Computed values

HgCdZn2TeSe3 [Pm]
functional: SevenNet-0 (machine-learned potential)
B0: 43 GPa

cubic MgNbFe₂ [Fm-3m, #225]
functional: DFT-PBEsol
remark: doubtful: the cell is unstable against strain in DFT
B0: 175 GPa

tetragonal Ba₂CoPtN [P4/mmm, #123]
functional: PET-OMat-S (machine-learned potential)
remark: not the ground state
B0: 66 GPa

Ca5Au4In [P4/mmm]
functional: SevenNet-0 (machine-learned potential)
B0: 46 GPa

monoclinic Ag₂CrGaO₄ [C2/m, #12]
functional: MACE-MPA-0 (machine-learned potential)
B0: 143 GPa

monoclinic WMo₂CrC₄ [Cm, #8]
functional: SevenNet-l3i5 (machine-learned potential)
B0: 352 GPa

monoclinic Y₄CoRhPd [P2/m, #10]
functional: DFT-PBEsol
B0: 86 GPa

MgSc2Ni [P4/mmm]
functional: MACE-MPA-0 (machine-learned potential)
B0: 60 GPa

cubic MgZrCoIn [F-43m, #216], same cell size and shape as MgZrIrIn
functional: SevenNet-0 (machine-learned potential)
B0: 90 GPa

tetragonal Mg₂Hf₂Sc [I4/mmm, #139]
functional: DFT-r2SCAN
B0: 68 GPa

tetragonal MgZn₂HgSe₄ [I-4, #82]
functional: PET-MAD-S 1.6+D3(BJ) (machine-learned potential)
B0: 55 GPa

trigonal B₄Al₂PSb₅ [P3m1, #156]
functional: PET-OMAD-S (machine-learned potential)
B0: 82 GPa

orthorhombic TlOBr [Pmmn, #59]
functional: PBEsol+D3(BJ)
B0: 44 GPa

orthorhombic MgLa₃S [Pmmm, #47]
functional: DFT-HSE06
B0: 33 GPa

Ti2Au2AlGa [P-4m2]
functional: DFT-HSE06
B0: 134 GPa

tetragonal Cu₄Si [I4/m, #87]
functional: DFT-PBEsol
B0: 168 GPa